Computed values

Compound	Space group	Case	Functional	Remark	Result
cubic Ru$_3$Sn$_7$	Im-3m	-	r²SCAN	-	Fermi-level density of states g(E$_F$) in the presence of SOC 0.40 per eV per atom
h-BN	P63/mmc	B on N's site next to a vacancy of N	r²SCAN	B_N–v_N(-1) has rearranged away from the named sites	E(-/0) - E$_{VBM}$ 2.98 eV
ferroelectric orthorhombic hafnium(IV) oxide	-	scandium-on-hafnium substitution adjacent to the oxygen vacancy	PBE0	-	binding energy (Sc$_\text{Hf}^{×}$ + V$_\text{O}^{••}$ ⇌ (Sc$_\text{Hf}$-V$_\text{O}$)$^{••}$, > 0 is attractive) 0.50 eV; binding energy (Sc$_\text{Hf}$′ + V$_\text{O}^{••}$ ⇌ (Sc$_\text{Hf}$-V$_\text{O}$)$^{•}$, > 0 is attractive) 0.82 eV; binding energy (Sc$_\text{Hf}$′ + V$_\text{O}^{•}$ ⇌ (Sc$_\text{Hf}$-V$_\text{O}$)$^{×}$, > 0 is attractive) 0.47 eV; binding energy (Sc$_\text{Hf}$′ + V$_\text{O}^{×}$ ⇌ (Sc$_\text{Hf}$-V$_\text{O}$)′, > 0 is attractive) 0.03 eV; binding energy (Sc$_\text{Hf}$′ + V$_\text{O}$′′ ⇌ (Sc$_\text{Hf}$-V$_\text{O}$)′′′, > 0 is attractive) -0.23 eV
monoclinic stannous monofluorophosphate (SnPO$_3$F)	P2$_1$/c	(010) surface plane, top layer OF, then Sn, from the bulk band edges	r2SCAN+rVV10	-	E$_{vac}$ − E$_{CBM}$ 2.80 eV
monoclinic BCo$_2$Nb	P2$_1$/c	(011) surface plane, top layer B, then Co	r²SCAN	-	surface energy σ 2.83 J m-2
orthorhombic AgAsO$_4$Sr	Cmcm	chromium-on-arsenic substitution	r2SCAN with HSE06 band edges	-	unpaired-spin count for q = +1 0.00; unpaired-spin count for q = 0 1; unpaired-spin count for q = -1 2
Rb3Tm2Cu4Br13	Pn-3	(100) surface, ending in Rb3Br4 (out of Rb3Br5) over 2 Cu and, on the other side, ending in Br (out of Rb3Br5) over 2 Cu	r2SCAN+rVV10	-	average surface formation energy 0.33 J m-2; occupied surface-state level above the bulk VBM 0.15 eV; mean direction-averaged surface stress (tensile positive) 0.3 N/m
X1 phase yttrium oxyorthosilicate	-	hydrogen interstitial defect	HSE06	-	E(-/+) - E$_{VBM}$ 4.21 eV; E$_{CBM}$ - E(-/+) 2.30 eV
orthorhombic Al$_4$Ba$_2$CuIr	Amm2	-	r²SCAN	-	d$_{NN}$(Cu–Al) 2.50 Å; d$_{NN}$(Ir–Al) 2.53 Å; d$_{NN}$(Ba–Ir) 3.22 Å; d$_{NN}$(Ba–Cu) 3.30 Å
Zr6AuBi	Pm-3	(211) surface, ending in 2 Zr over Zr2AuBi	r²SCAN	-	surface relaxation Δz of the outer Zr atoms (relative to the slab center, outward positive) -0.26 Å
brannerite-type zinc metavanadate	C2/m	(100) surface plane, top layer half a layer of Zn, then O, from the bulk band edges	HSE06	-	valence band maximum below the vacuum level 8.41 eV
ErVO4	I41/amd	(101) surface, ending in Er over 2 O	r²SCAN	4f levels left out	occupied surface-state level above the bulk VBM 0.23 eV; directionally averaged tensile surface stress -0.2 N/m